[PET-OMat-S (machine-learned potential)] BaRuTe (space group P-6m2): elastic constant C44 = 18.03 GPa, ν_VRH = 0.406
[PBEsol+DMFT] FeCo3Ni2 (space group P2/m): largest screened d-shell local moment in the paramagnetic phase = 1.784 μB, max. d-shell μ_inst = 2.368 μB
[DFT (r2SCAN)] CsBeCl3 (space group Cmc21): heat of formation = -1.98 eV/atom
[hybrid DFT (HSE06)] TiWCN (space group I41md): lowest optical-branch frequency at the BZ center (negative for an imaginary mode) = 63.08 1/cm